First-principles data

r2SCAN+rVV10 run on zb-AlN:Be,Hf with Be on 16.7% and Hf on 16.7% of cation sites, relaxed lattice parameters and positions (zero stress), one Al₃₂Be₈Hf₈N₄₈ SQS, no configurational averaging finished: effective coordination number of Al = 4.0, mean bond length of Al = 1.895 Å, effective coordination number of Hf = 4.0, mean bond length of Hf = 2.030 Å, effective coordination number of Be = 3.8, mean bond length of Be = 1.828 Å
r2SCAN+rVV10 run on PH₃ adsorbate on a hydroxylated In₂O₃(111) surface (bixbyite structure) with a bridging OH coverage of 3.4 per nm², molecular adsorbate, areal density 0.56 nm⁻² (remark: not checked against measurements) finished: adsorption energy (negative if bound) = -0.64 eV
PBEsol ΔSCF on r2SCAN+rVV10 geometries run on Mo(110) (clean surface), C atom (bonded to 3 H and Si; one of 3 alike) of intact adsorbed SiMe3(OMe), at a coverage of 0.89/nm² (remark: not checked against measurements; the hole is probably overscreened in this small cell; a charge-transfer final state, so the main line may lie higher) finished: core-level C 1s binding-energy shift (relative to C bonded to 3 H and Si in gaseous SiMe3(OMe), after adding the adsorbate-free surface's work function) = 0.23 eV
r2SCAN molecular dynamics run on HBr-modified Si(100) (5.1 HBr nm⁻² added to the bare p(2×2) buckled-dimer surface), recoil ejection of Br from the surface, 5.062 eV primary knock-on atom Br in the topmost position, 1 Br–Si bond to the slab, directed along the normal toward vacuum, 1.18 nm² cell, 0 K, one simulation finished: greatest force pulling the Br back = 2.38 eV/Å, rise of the Br at the greatest force = 0.61 Å, angle of its flight from the normal (as the Br comes clear) = 5 degrees, kinetic energy of its lateral motion (as the Br comes clear) = 0.00 eV, kinetic energy of the slab (as the Br comes clear) = 0.45 eV, largest displacement in the slab (as the Br comes clear) = 1.93 Å